Simulation summary

4H-carborundum (space group P6_3mc), Fe_i, 4H polytype, charge 0, spin 1, about C3v symmetry, nucleus: Si with 4 C at 1.81 to 1.89 Å, 3.86 Å from the atom with the most spin, mean of 3 alike | DD-PBE0 on HSE06 geometries | atomic spin population (Voronoi partitioning): 0.003 electrons
diamond cubic elemental silicon (space group Fd-3m), (Pt_Si + O_i) complex, charge -1, spin 1/2, about Cs symmetry, nucleus: Si with 4 Si at 2.36 to 2.37 Å, 5.92 Å from the atom with the most spin, mean of 2 alike | hybrid DFT (HSE06) (remark: sensitive to the k-mesh) | atomic spin population (Voronoi partitioning): 0.034 electrons | local s-channel spin population (PAW-sphere projection): 0.004 electrons | p-projected spin magnetization within the atom's PAW sphere: 0.012 electrons | d-orbital spin population in the atom's PAW sphere: 0.001 electrons
quartz (silicon dioxide) (space group P3_221), (H_i + H_i) complex, charge -1, spin 1/2, about C2 symmetry, nucleus: Si with 2 H at 1.63 Å and 4 O at 1.68 to 1.73 Å, 1.63 Å from the atom with the most spin | DD-PBE0 on HSE06 geometries (remark: this charge is never the stable one) | atomic spin population (Voronoi partitioning): 0.045 electrons
beta-trisilicon tetranitride (space group P6_3/m), C_Si, charge -1, spin 1/2, about C1 symmetry, nucleus: Si with 4 N at 1.72 to 1.79 Å, 3.0 Å from the atom with the most spin | hybrid DFT (HSE06) (remark: this charge is never the stable one) | atomic spin population (Voronoi partitioning): 0.024 electrons | local s-channel spin population (PAW-sphere projection): 0.007 electrons | p-projected spin magnetization within the atom's PAW sphere: 0.010 electrons | d-orbital spin population in the atom's PAW sphere: 0.002 electrons
hafnium dioxide (space group Pca2_1), N_O, charge 0, spin 1/2, on the O site with 3 Hf at a mean 2.10 Å, about C1 symmetry, nucleus: Hf with 6 O at 2.04 to 2.23 Å and 1 N at 2.18 Å, 2.18 Å from the atom with the most spin | hybrid DFT (HSE06) (remark: the electron may be partly the host's own) | atomic spin population (Voronoi partitioning): -0.005 electrons | local s-channel spin population (PAW-sphere projection): -0.001 electrons | d-orbital spin population in the atom's PAW sphere: -0.008 electrons
ordered Hf0.5Zr0.5O2 (space group Pc), Fe_Hf, polar orthorhombic phase, Hf and Zr in alternate (001) planes, charge 0, spin 3, about C1 symmetry, nucleus: Hf with 7 O at 2.02 to 2.31 Å, 4.0 Å from the atom with the most spin | DD-PBE0 on HSE06 geometries (remark: a lower, rearranged state exists) | atomic spin population (Voronoi partitioning): -0.009 electrons
sinoite (disilicon dinitride oxide), Cu_Si, charge -1, spin 1, about C1 symmetry, nucleus: Si with 1 O at 1.64 Å and 3 N at 1.69 to 1.74 Å, 3.08 Å from the atom with the most spin | r2SCAN on HSE06 geometries | atomic spin population (Voronoi partitioning): 0.009 electrons